Relaxed structures from a DFT study of Ti at the coincidence interface of Cu(111) with Al-terminated wurtzite AlN(0001)

They can include metastable forms and reference structures, such as a clean host or a free molecule. Learned potentials proposed many of the starting structures, and made any amorphous part.

A periodic cell (Al36Cu90N36Ti), relaxed in r2SCAN with the first 31 atoms held:
163
Lattice="8.849 2.1896 0 -6.3207 6.5687 0 0 0 24.834" pbc="T T T"
Al -0.415 1.695 21.163
Al 2.532 2.424 21.188
Al 5.483 3.158 21.188
Al -2.521 3.887 21.188
Al 0.422 4.62 21.188
Al 3.372 5.347 21.188
Al -4.635 6.074 21.163
Al -1.684 6.802 21.188
Al 1.267 7.54 21.163
N 2.532 8.752 21.696
N -2.098 2.185 21.773
N 0.848 2.913 21.769
N 1.684 5.836 21.773
N 4.638 6.561 21.769
N -3.369 7.286 21.773
N -0.419 8.024 21.769
N 3.796 3.643 21.854
N -1.261 5.103 21.875
Cu 6.308 2.039 23.657
Cu -1.423 2.164 23.677
Cu 3.806 2.225 23.672
Cu 1.15 2.269 23.657
Cu 2.563 4.343 23.672
Cu 5.019 4.361 23.672
Cu 1.365 6.432 23.677
Cu 3.929 6.621 23.657
Cu -3.725 6.712 23.677
Cu 2.532 8.752 23.653
Cu -0.07 4.348 23.751
Cu -2.51 4.449 23.751
Cu -1.202 6.512 23.751
Cu -0.026 1.462 0.854
Cu 2.493 1.495 0.876
Cu 5.04 1.454 0.894
Cu -1.277 3.63 0.939
Cu 6.304 3.608 0.882
Cu 1.263 3.671 0.9
Cu 3.787 3.654 0.899
Cu 0.023 5.843 0.935
Cu 2.572 5.848 0.88
Cu 5.069 5.83 0.898
Cu -5.048 5.861 0.854
Cu -2.545 5.861 0.935
Cu 1.272 8.012 0.855
Cu 1.253 0.734 2.945
Cu 7.576 2.925 2.944
Cu 2.52 7.306 2.941
Cu -2.54 2.919 2.973
Cu -0.004 2.922 2.968
Cu 2.518 2.919 2.954
Cu 5.041 2.929 2.953
Cu -3.803 5.112 2.962
Cu -1.272 5.116 2.983
Cu 1.263 5.114 2.97
Cu 3.785 5.114 2.961
Cu -2.536 7.314 2.962
Cu -0.009 7.31 2.965
Cu -1.284 2.206 5.024
Cu 1.25 2.195 5.019
Cu 3.78 2.203 5.021
Cu 6.29 2.215 4.998
Cu 8.831 2.202 4.997
Cu -2.545 4.396 5.04
Cu -0.016 4.388 5.042
Cu 2.509 4.371 5.003
Cu 5.034 4.397 5.024
Cu -3.792 6.586 5.002
Cu -1.274 6.582 5.043
Cu 1.243 6.576 5.014
Cu 3.774 6.578 5.008
Cu 2.501 5.83 7.049
Cu -5.061 5.862 7.039
Cu 1.22 8.056 7.037
Cu -0.026 1.474 7.074
Cu 2.519 1.479 7.077
Cu 5.031 1.486 7.093
Cu -1.292 3.672 7.115
Cu 1.24 3.654 7.091
Cu 3.768 3.664 7.079
Cu 6.282 3.683 7.078
Cu -2.536 5.861 7.111
Cu -0.018 5.855 7.121
Cu 5.024 5.864 7.097
Cu 1.247 0.796 9.108
Cu 2.524 2.96 9.146
Cu 7.515 2.98 9.109
Cu 3.789 5.106 9.146
Ti 2.487 7.322 9.144
Cu -0.033 2.941 9.154
Cu 5.024 2.941 9.151
Cu -2.574 2.968 9.172
Cu -3.788 5.146 9.156
Cu -1.281 5.13 9.228
Cu 1.231 5.088 9.173
Cu -2.57 7.333 9.174
Cu -0.079 7.31 9.163
Cu -0.033 0.11 11.161
Cu -1.281 2.247 11.209
Cu 1.247 2.23 11.195
Cu 6.303 2.247 11.201
Cu -3.85 6.589 11.21
Cu 3.755 6.585 11.238
Cu 3.765 2.219 11.282
Cu -2.583 4.407 11.335
Cu -0.026 4.421 11.327
Cu 2.492 4.422 11.275
Cu 5.029 4.417 11.291
Cu -1.32 6.612 11.347
Cu 1.18 6.626 11.265
Al 0.84 2.898 13.6
Al 3.8 3.634 13.575
Al -4.178 4.36 13.61
Al 6.734 4.357 13.601
Al -1.248 5.096 13.606
Al 1.702 5.793 13.612
Al -3.348 7.295 13.591
Al -0.416 7.995 13.589
Al 2.541 8.733 13.649
N 2.534 2.42 14.247
N 5.482 3.135 14.248
N 1.273 7.507 14.246
N -0.424 1.683 14.257
N -2.503 3.873 14.265
N 0.429 4.594 14.265
N 3.391 5.336 14.254
N -4.613 6.067 14.25
N -1.677 6.793 14.263
Al 2.537 2.418 16.149
Al 5.484 3.146 16.15
Al -0.418 1.689 16.162
Al -2.517 3.878 16.162
Al 0.428 4.601 16.162
Al 3.381 5.336 16.155
Al -4.621 6.068 16.159
Al -1.677 6.797 16.159
Al 1.269 7.52 16.157
N 0.853 2.901 16.772
N 3.8 3.633 16.767
N 6.744 4.364 16.772
N -1.255 5.095 16.774
N 1.694 5.818 16.769
N 4.645 6.552 16.77
N -3.36 7.287 16.771
N -0.415 8.015 16.77
N 2.536 8.74 16.757
Al 0.852 2.908 18.672
Al 3.798 3.638 18.662
Al 6.745 4.37 18.671
Al -1.258 5.098 18.668
Al 1.69 5.824 18.67
Al 4.641 6.555 18.671
Al -3.362 7.288 18.67
Al -0.418 8.019 18.67
Al 2.534 8.746 18.663
N -0.417 1.695 19.26
N 2.541 2.425 19.287
N 5.478 3.156 19.287
N -2.519 3.887 19.288
N 0.422 4.611 19.288
N 3.376 5.335 19.285
N -4.626 6.07 19.26
N -1.677 6.797 19.288
N 1.267 7.528 19.26

A periodic cell (Al36Cu90N36Ti), relaxed in r2SCAN with the first 31 atoms held:
163
Lattice="8.849 2.1896 0 -6.3207 6.5687 0 0 0 24.834" pbc="T T T"
Al -0.415 1.695 21.163
Al 2.532 2.424 21.188
Al 5.483 3.158 21.188
Al -2.521 3.887 21.188
Al 0.422 4.62 21.188
Al 3.372 5.347 21.188
Al -4.635 6.074 21.163
Al -1.684 6.802 21.188
Al 1.267 7.54 21.163
N 2.532 8.752 21.696
N -2.098 2.185 21.773
N 0.848 2.913 21.769
N 1.684 5.836 21.773
N 4.638 6.561 21.769
N -3.369 7.286 21.773
N -0.419 8.024 21.769
N 3.796 3.643 21.854
N -1.261 5.103 21.875
Cu 6.308 2.039 23.657
Cu -1.423 2.164 23.677
Cu 3.806 2.225 23.672
Cu 1.15 2.269 23.657
Cu 2.563 4.343 23.672
Cu 5.019 4.361 23.672
Cu 1.365 6.432 23.677
Cu 3.929 6.621 23.657
Cu -3.725 6.712 23.677
Cu 2.532 8.752 23.653
Cu -0.07 4.348 23.751
Cu -2.51 4.449 23.751
Cu -1.202 6.512 23.751
Cu 4.996 1.447 0.899
Cu -0.066 1.455 0.854
Cu 2.454 1.492 0.88
Cu -1.317 3.626 0.932
Cu 3.752 3.645 0.904
Cu 6.265 3.599 0.877
Cu 1.228 3.668 0.898
Cu -0.016 5.837 0.938
Cu 2.532 5.842 0.886
Cu 5.029 5.827 0.898
Cu -5.088 5.854 0.855
Cu -2.59 5.858 0.929
Cu 1.233 8.008 0.855
Cu 1.174 0.725 2.947
Cu 2.442 7.296 2.944
Cu -2.616 2.903 2.961
Cu -0.079 2.913 2.956
Cu 2.443 2.918 2.962
Cu 4.972 2.913 2.963
Cu 7.501 2.91 2.951
Cu -3.886 5.103 2.965
Cu -1.356 5.107 2.97
Cu 1.186 5.106 2.975
Cu 3.711 5.104 2.964
Cu -2.623 7.299 2.97
Cu -0.088 7.298 2.967
Cu -1.388 2.189 5.011
Cu 1.137 2.183 5.01
Cu 3.667 2.186 5.017
Cu 6.193 2.185 5.021
Cu 8.72 2.18 5.014
Cu -2.666 4.368 5.021
Cu -0.142 4.379 5.018
Cu 2.398 4.374 5.02
Cu 4.926 4.377 5.022
Cu -3.924 6.561 5.024
Cu -1.398 6.563 5.036
Cu 1.132 6.562 5.026
Cu 3.655 6.563 5.021
Cu -0.166 1.455 7.07
Cu 2.359 1.455 7.065
Cu 4.884 1.457 7.085
Cu -1.45 3.652 7.091
Cu 1.076 3.658 7.053
Cu 3.62 3.65 7.067
Cu 6.156 3.655 7.063
Cu -5.229 5.827 7.091
Cu -2.706 5.819 7.093
Cu -0.182 5.835 7.108
Cu 2.35 5.827 7.09
Cu 4.87 5.835 7.097
Cu 1.089 8.02 7.082
Cu 1.077 0.724 9.129
Cu -2.76 2.928 9.143
Cu -0.223 2.93 9.11
Cu 2.295 2.94 9.085
Cu 4.843 2.939 9.119
Cu 7.375 2.921 9.107
Cu -2.744 7.274 9.137
Cu 2.305 7.281 9.131
Cu -4.018 5.09 9.186
Cu -1.485 5.11 9.199
Cu 1.041 5.113 9.159
Cu 3.566 5.089 9.171
Cu -0.235 7.305 9.168
Cu -1.545 2.191 11.148
Cu 8.617 2.185 11.132
Cu 0.949 2.164 11.155
Ti 3.478 2.204 11.199
Cu 6.089 2.233 11.201
Cu 0.994 6.61 11.245
Cu -2.756 4.396 11.313
Cu -0.245 4.356 11.272
Cu 2.216 4.408 11.298
Cu 4.805 4.428 11.3
Cu -4.051 6.515 11.305
Cu 3.502 6.556 11.266
Cu -1.492 6.57 11.357
Al -2.055 2.172 13.607
Al 0.931 2.91 13.551
Al 3.885 3.7 13.63
Al -4.161 4.376 13.598
Al -1.2 5.08 13.61
Al 1.746 5.822 13.591
Al -6.259 6.548 13.616
Al -3.292 7.228 13.637
Al -0.39 8.002 13.604
N -0.348 1.698 14.226
N 2.635 2.411 14.189
N 0.491 4.593 14.247
N 1.307 7.527 14.241
N 5.55 3.147 14.278
N -2.478 3.876 14.254
N 3.424 5.37 14.281
N -4.586 6.062 14.28
N -1.613 6.769 14.294
Al -0.371 1.694 16.14
Al 2.59 2.417 16.129
Al 0.471 4.603 16.148
Al 5.53 3.149 16.168
Al -2.487 3.88 16.158
Al 3.413 5.351 16.171
Al -4.593 6.066 16.175
Al -1.633 6.79 16.178
Al 1.3 7.527 16.152
N -2.057 2.18 16.768
N 0.904 2.901 16.751
N 3.836 3.639 16.761
N -4.167 4.365 16.785
N -1.215 5.084 16.775
N 1.722 5.825 16.772
N -6.285 6.557 16.759
N -3.324 7.29 16.766
N -0.381 8.016 16.782
Al -2.079 2.184 18.669
Al 0.876 2.909 18.66
Al 3.817 3.639 18.661
Al -4.187 4.367 18.68
Al -1.236 5.094 18.668
Al 1.706 5.827 18.671
Al -6.299 6.56 18.663
Al -3.343 7.29 18.67
Al -0.398 8.02 18.676
N -0.394 1.7 19.259
N 2.56 2.426 19.285
N 5.497 3.16 19.284
N -2.5 3.886 19.291
N 0.442 4.609 19.286
N 3.392 5.335 19.285
N -4.609 6.074 19.26
N -1.66 6.795 19.287
N 1.285 7.53 19.264

A slab (Al36Cu90N36Ti), relaxed in r2SCAN with the first 31 atoms held:
163
Lattice="8.849 2.1896 0 -6.3207 6.5687 0 0 0 35.53" pbc="T T F"
Al -0.415 1.694 14.159
Al 2.531 2.423 14.184
Al 5.483 3.157 14.184
Al -2.521 3.886 14.184
Al 0.422 4.619 14.184
Al 3.371 5.346 14.184
Al -4.636 6.073 14.159
Al -1.685 6.801 14.184
Al 1.267 7.539 14.159
N 2.531 8.751 14.692
N -2.099 2.185 14.769
N 0.847 2.913 14.765
N 3.795 3.642 14.85
N 1.684 5.836 14.769
N 4.637 6.56 14.765
N -3.369 7.286 14.769
N -0.42 8.023 14.765
N -1.261 5.102 14.871
Cu 2.531 8.751 16.649
Cu 6.308 2.038 16.653
Cu -1.423 2.163 16.673
Cu 3.805 2.225 16.668
Cu 1.149 2.268 16.653
Cu -0.071 4.347 16.747
Cu 2.562 4.343 16.668
Cu -2.511 4.448 16.747
Cu 5.018 4.36 16.668
Cu 1.365 6.431 16.673
Cu -1.203 6.511 16.747
Cu 3.928 6.621 16.653
Cu -3.726 6.712 16.673
Al 0.844 2.911 6.504
Al 3.796 3.642 6.502
Al -1.262 5.102 6.502
Al 4.638 6.563 6.504
Al -0.417 8.021 6.505
Al 2.531 8.752 6.513
Al 6.747 4.372 6.877
Al 1.688 5.833 6.878
Al -3.369 7.29 6.875
N -0.398 1.691 7.238
N 2.526 2.446 7.23
N 5.466 3.141 7.23
N -2.531 3.906 7.231
N 0.409 4.601 7.23
N 3.394 5.34 7.23
N -4.647 6.059 7.237
N -1.663 6.799 7.23
N 1.261 7.555 7.237
Al -0.396 1.691 9.166
Al 2.526 2.448 9.157
Al 5.464 3.14 9.157
Al -2.532 3.908 9.157
Al 0.408 4.598 9.157
Al 3.396 5.338 9.158
Al -4.648 6.058 9.166
Al -1.66 6.8 9.157
Al 1.26 7.557 9.167
N 6.742 4.374 9.717
N 1.688 5.829 9.716
N -3.366 7.293 9.717
N 0.849 2.915 9.766
N 3.795 3.642 9.762
N -1.261 5.102 9.762
N 4.638 6.558 9.766
N -0.422 8.023 9.766
N 2.531 8.751 9.763
Al 0.849 2.914 11.678
Al 3.795 3.642 11.669
Al 6.743 4.376 11.659
Al -1.261 5.102 11.67
Al 1.686 5.829 11.659
Al 4.638 6.558 11.679
Al -3.365 7.291 11.659
Al -0.422 8.023 11.679
Al 2.531 8.751 11.677
N -0.423 1.702 12.238
N -4.625 6.076 12.238
N 1.264 7.528 12.238
N 2.538 2.424 12.262
N 5.478 3.163 12.262
N -2.521 3.887 12.264
N 0.421 4.618 12.264
N 3.369 5.339 12.262
N -1.684 6.801 12.264
Cu -0.02 1.449 18.686
Cu 5.04 1.442 18.732
Cu 2.499 1.489 18.714
Cu 3.795 3.64 18.739
Cu 6.308 3.592 18.712
Cu 1.27 3.662 18.731
Cu 2.579 5.835 18.711
Cu 5.079 5.817 18.728
Cu -5.044 5.853 18.684
Cu 1.279 7.999 18.686
Cu -1.274 3.616 18.766
Cu 0.028 5.831 18.766
Cu -2.539 5.851 18.768
Cu 1.262 0.715 20.785
Cu -2.529 2.892 20.807
Cu 0.006 2.9 20.797
Cu 2.529 2.909 20.804
Cu 5.055 2.901 20.803
Cu 7.587 2.899 20.782
Cu -3.8 5.094 20.794
Cu -1.262 5.093 20.812
Cu 1.276 5.097 20.808
Cu 3.802 5.096 20.797
Cu -2.534 7.292 20.808
Cu 0 7.289 20.8
Cu 2.532 7.282 20.776
Cu 2.525 8.73 22.838
Cu -1.264 2.168 22.858
Cu 1.263 2.169 22.859
Cu 3.789 2.172 22.873
Cu 6.319 2.173 22.863
Cu -2.541 4.363 22.852
Cu 0 4.358 22.864
Cu 2.536 4.364 22.858
Cu 5.056 4.359 22.87
Cu -1.268 6.55 22.869
Cu 1.261 6.549 22.86
Cu -3.799 6.553 22.86
Cu 3.787 6.55 22.859
Cu -0.006 1.431 24.919
Cu 2.517 1.445 24.936
Cu 5.053 1.443 24.93
Cu -1.276 3.638 24.921
Cu 1.269 3.633 24.924
Cu 3.795 3.633 24.933
Cu 6.324 3.636 24.935
Cu -5.063 5.82 24.921
Cu -2.538 5.825 24.925
Cu -0.004 5.814 24.933
Cu 2.525 5.823 24.925
Cu 5.05 5.823 24.926
Cu 1.259 8.006 24.921
Cu 1.295 0.691 27.001
Cu -2.567 2.877 27
Cu 2.556 2.911 27.005
Cu 5.067 2.895 26.99
Cu 7.574 2.863 27.001
Cu -3.792 5.071 26.981
Cu -1.297 5.111 27
Cu 1.255 5.128 27
Cu 3.767 5.092 26.984
Cu -2.538 7.294 26.987
Cu -0.017 7.267 26.986
Cu 2.533 7.293 26.981
Ti -0.005 2.897 27.108
Cu 3.8 2.164 29.042
Cu 6.304 2.161 29.042
Cu -2.527 4.354 29.032
Cu 2.514 4.354 29.033
Cu 5.033 4.354 29.031
Cu -3.784 6.535 29.032
Cu 3.787 6.549 29.025
Cu -1.271 6.561 29.04
Cu 1.263 6.567 29.032
Cu 2.523 8.745 29.033
Cu -1.286 2.16 29.159
Cu 1.273 2.156 29.161
Cu -0.004 4.378 29.157

A slab (Al36Cu90N36Ti, net moment 0.9 μB), relaxed in r2SCAN with the first 31 atoms held:
163
Lattice="8.849 2.1896 0 -6.3207 6.5687 0 0 0 35.53" pbc="T T F"
Al -0.415 1.694 14.159
Al 2.531 2.423 14.184
Al 5.483 3.157 14.184
Al -2.521 3.886 14.184
Al 0.422 4.619 14.184
Al 3.371 5.346 14.184
Al -4.636 6.073 14.159
Al -1.685 6.801 14.184
Al 1.267 7.539 14.159
N 2.531 8.751 14.692
N -2.099 2.185 14.769
N 0.847 2.913 14.765
N 3.795 3.642 14.85
N 1.684 5.836 14.769
N 4.637 6.56 14.765
N -3.369 7.286 14.769
N -0.42 8.023 14.765
N -1.261 5.102 14.871
Cu 2.531 8.751 16.649
Cu 6.308 2.038 16.653
Cu -1.423 2.163 16.673
Cu 3.805 2.225 16.668
Cu 1.149 2.268 16.653
Cu -0.071 4.347 16.747
Cu 2.562 4.343 16.668
Cu -2.511 4.448 16.747
Cu 5.018 4.36 16.668
Cu 1.365 6.431 16.673
Cu -1.203 6.511 16.747
Cu 3.928 6.621 16.653
Cu -3.726 6.712 16.673
Al 0.845 2.911 6.504
Al 3.796 3.642 6.502
Al -1.262 5.102 6.501
Al 4.638 6.563 6.504
Al -0.417 8.021 6.504
Al 2.531 8.751 6.513
Al 6.747 4.372 6.877
Al 1.688 5.833 6.878
Al -3.369 7.29 6.875
N -0.398 1.691 7.237
N 2.526 2.446 7.229
N 5.466 3.141 7.229
N -2.531 3.906 7.23
N 0.409 4.601 7.23
N 3.394 5.339 7.23
N -4.647 6.059 7.237
N -1.662 6.799 7.229
N 1.261 7.556 7.237
Al -0.396 1.69 9.165
Al 2.526 2.448 9.156
Al 5.464 3.14 9.156
Al -2.532 3.908 9.156
Al 0.408 4.598 9.156
Al 3.396 5.338 9.157
Al -4.648 6.058 9.166
Al -1.66 6.799 9.156
Al 1.26 7.557 9.166
N 6.742 4.373 9.715
N 1.688 5.829 9.715
N -3.366 7.293 9.716
N 0.849 2.915 9.765
N 3.795 3.642 9.761
N -1.261 5.102 9.761
N 4.638 6.558 9.766
N -0.422 8.023 9.766
N 2.531 8.751 9.763
Al 0.849 2.914 11.678
Al 3.795 3.642 11.669
Al 6.743 4.375 11.658
Al -1.261 5.102 11.669
Al 1.686 5.829 11.658
Al 4.638 6.558 11.679
Al -3.365 7.291 11.658
Al -0.422 8.023 11.678
Al 2.531 8.751 11.676
N -0.423 1.702 12.237
N -4.625 6.076 12.238
N 1.264 7.528 12.237
N 2.539 2.424 12.262
N 5.478 3.163 12.262
N -2.521 3.887 12.264
N 0.421 4.618 12.264
N 3.369 5.339 12.262
N -1.684 6.801 12.264
Cu 5.039 1.443 18.732
Cu -0.022 1.452 18.684
Cu 2.499 1.489 18.714
Cu 3.796 3.64 18.737
Cu 6.306 3.593 18.712
Cu 1.269 3.662 18.731
Cu 2.579 5.836 18.713
Cu 5.076 5.817 18.731
Cu -5.042 5.85 18.686
Cu 1.278 7.998 18.686
Cu -1.273 3.617 18.766
Cu 0.029 5.832 18.766
Cu -2.538 5.851 18.766
Cu 1.259 0.717 20.779
Cu -2.53 2.893 20.805
Cu 0.005 2.902 20.801
Cu 2.527 2.909 20.803
Cu 5.054 2.903 20.804
Cu 7.586 2.901 20.781
Cu -3.794 5.093 20.796
Cu -1.262 5.093 20.812
Cu 1.275 5.097 20.808
Cu 3.796 5.094 20.803
Cu -2.535 7.293 20.806
Cu 0 7.29 20.799
Cu 2.532 7.285 20.779
Cu 2.523 8.736 22.843
Cu -1.266 2.167 22.859
Cu 1.263 2.17 22.858
Cu 3.79 2.171 22.869
Cu 6.318 2.173 22.86
Cu -2.531 4.358 22.863
Cu 0 4.359 22.87
Cu 2.528 4.36 22.868
Cu 5.052 4.359 22.869
Cu -3.801 6.553 22.852
Cu -1.268 6.551 22.865
Cu 1.261 6.552 22.857
Cu 3.791 6.551 22.852
Cu -0.006 1.437 24.916
Cu 2.521 1.442 24.926
Cu 5.051 1.442 24.931
Cu -1.271 3.629 24.927
Cu 1.261 3.63 24.929
Cu 3.788 3.632 24.937
Cu 6.315 3.631 24.931
Cu -5.065 5.822 24.912
Cu -2.539 5.822 24.919
Cu -0.007 5.822 24.927
Cu 2.525 5.823 24.92
Cu 5.051 5.823 24.927
Cu 1.258 8.009 24.921
Cu 1.254 0.702 26.977
Cu -2.536 2.9 26.989
Cu -0.01 2.903 26.995
Cu 2.516 2.896 26.992
Cu 5.05 2.896 26.997
Cu 7.579 2.89 26.978
Cu -3.806 5.09 26.977
Cu -1.265 5.083 26.996
Cu 1.25 5.08 26.997
Cu 3.789 5.09 26.981
Cu -2.542 7.278 26.979
Cu -0.005 7.272 26.989
Cu 2.524 7.277 26.977
Cu -1.283 2.123 29.032
Cu 1.29 2.137 29.035
Cu 6.302 2.149 29.04
Cu 3.774 2.185 29.041
Cu -2.579 4.34 29.036
Cu 2.563 4.369 29.037
Cu 5.069 4.355 29.041
Cu -3.792 6.524 29.029
Cu 3.762 6.548 29.032
Cu -1.305 6.576 29.034
Cu 1.264 6.59 29.036
Cu 2.534 8.751 29.029
Ti -0.008 4.355 29.213

A slab (Al36Cu91N36Ti, net moment 2.1 μB), relaxed in r2SCAN with the first 31 atoms held:
164
Lattice="8.849 2.1896 0 -6.3207 6.5687 0 0 0 35.53" pbc="T T F"
Al -0.415 1.694 14.159
Al 2.531 2.423 14.184
Al 5.483 3.157 14.184
Al -2.521 3.886 14.184
Al 0.422 4.619 14.184
Al 3.371 5.346 14.184
Al -4.636 6.073 14.159
Al -1.685 6.801 14.184
Al 1.267 7.539 14.159
N 2.531 8.751 14.692
N -2.099 2.185 14.769
N 0.847 2.913 14.765
N 3.795 3.642 14.85
N 1.684 5.836 14.769
N 4.637 6.56 14.765
N -3.369 7.286 14.769
N -0.42 8.023 14.765
N -1.261 5.102 14.871
Cu 2.531 8.751 16.649
Cu 6.308 2.038 16.653
Cu -1.423 2.163 16.673
Cu 3.805 2.225 16.668
Cu 1.149 2.268 16.653
Cu -0.071 4.347 16.747
Cu 2.562 4.343 16.668
Cu -2.511 4.448 16.747
Cu 5.018 4.36 16.668
Cu 1.365 6.431 16.673
Cu -1.203 6.511 16.747
Cu 3.928 6.621 16.653
Cu -3.726 6.712 16.673
Ti -2.502 3.702 4.344
Al 3.882 3.686 6.487
Al -4.129 4.334 6.502
Al -1.325 5.046 6.481
Al -0.015 0.016 6.585
Al 5.894 1.484 6.555
Al -2.12 2.212 6.584
Al 0.745 2.911 6.68
Al -3.36 7.26 6.815
Al 1.696 5.841 7.018
N 2.513 2.455 7.086
N 0.396 4.625 7.225
N 3.403 5.346 7.225
N -4.655 6.044 7.199
N -1.651 6.79 7.205
N 1.255 7.564 7.241
N -0.441 1.674 7.292
N 5.487 3.149 7.265
N -2.517 3.885 7.348
Al 2.531 2.45 9.111
Al -4.647 6.05 9.143
Al -1.659 6.794 9.136
Al -0.435 1.689 9.187
Al 5.486 3.158 9.15
Al -2.524 3.882 9.188
Al 0.387 4.603 9.172
Al 3.42 5.338 9.156
Al 1.254 7.575 9.187
N 2.952 0.73 9.676
N 0.853 2.912 9.734
N 3.792 3.635 9.742
N 1.692 5.83 9.681
N 6.738 4.366 9.791
N -1.265 5.11 9.782
N -6.31 6.56 9.766
N 4.638 6.562 9.78
N -0.43 8.024 9.767
Al -3.365 7.293 11.642
Al 0.852 2.912 11.667
Al 3.795 3.638 11.659
Al 6.741 4.373 11.687
Al -1.264 5.106 11.678
Al 1.688 5.829 11.651
Al -6.313 6.562 11.678
Al 4.639 6.561 11.683
Al -0.427 8.025 11.677
N -0.415 1.702 12.242
N -4.621 6.08 12.237
N 1.264 7.527 12.231
N 2.538 2.423 12.253
N 5.471 3.159 12.272
N -2.522 3.891 12.277
N 0.425 4.617 12.255
N 3.368 5.337 12.255
N -1.689 6.805 12.264
Cu 5.04 1.444 18.731
Cu -0.02 1.451 18.686
Cu 2.499 1.49 18.714
Cu 3.795 3.642 18.737
Cu 6.307 3.594 18.712
Cu 1.27 3.663 18.731
Cu 2.58 5.84 18.713
Cu 5.077 5.818 18.73
Cu -5.042 5.851 18.686
Cu 1.278 8 18.686
Cu -1.273 3.618 18.765
Cu 0.028 5.833 18.766
Cu -2.54 5.853 18.766
Cu 1.261 0.717 20.782
Cu -2.53 2.894 20.805
Cu 0.006 2.902 20.799
Cu 2.528 2.91 20.802
Cu 5.055 2.904 20.802
Cu 7.587 2.901 20.781
Cu -3.796 5.093 20.799
Cu -1.262 5.095 20.81
Cu 1.277 5.1 20.806
Cu 3.797 5.096 20.802
Cu -2.535 7.293 20.806
Cu 0.001 7.291 20.798
Cu 2.533 7.289 20.781
Cu 2.525 8.742 22.849
Cu -1.266 2.17 22.857
Cu 1.263 2.17 22.858
Cu 3.789 2.174 22.867
Cu 6.318 2.174 22.858
Cu -2.532 4.36 22.863
Cu 0 4.361 22.863
Cu 2.528 4.361 22.867
Cu 5.052 4.361 22.867
Cu -3.798 6.551 22.857
Cu -1.268 6.553 22.863
Cu 1.262 6.554 22.857
Cu 3.787 6.552 22.858
Cu -0.006 1.444 24.921
Cu 2.522 1.444 24.926
Cu 5.051 1.445 24.926
Cu -1.27 3.633 24.924
Cu 1.258 3.633 24.926
Cu 3.786 3.634 24.932
Cu 6.315 3.635 24.926
Cu -5.064 5.824 24.921
Cu -2.536 5.824 24.924
Cu -0.006 5.824 24.924
Cu 2.521 5.824 24.926
Cu 5.049 5.824 24.927
Cu 1.259 8.014 24.921
Cu 1.254 0.708 26.982
Cu -2.538 2.898 26.982
Cu -0.009 2.898 26.982
Cu 2.519 2.898 26.985
Cu 5.048 2.898 26.984
Cu 7.576 2.898 26.982
Cu -3.804 5.088 26.982
Cu -1.274 5.088 26.98
Cu 1.254 5.088 26.982
Cu 3.782 5.088 26.984
Cu -2.538 7.278 26.982
Cu -0.009 7.278 26.981
Cu 2.518 7.277 26.982
Cu -1.273 2.167 29.023
Cu 1.255 2.166 29.025
Cu 3.784 2.167 29.025
Cu 6.313 2.167 29.024
Cu -2.538 4.357 29.023
Cu -0.01 4.356 29.023
Cu 2.519 4.356 29.025
Cu 5.048 4.357 29.025
Cu -3.801 6.546 29.024
Cu -1.273 6.546 29.023
Cu 1.255 6.546 29.024
Cu 3.783 6.547 29.025
Cu 2.52 8.736 29.024
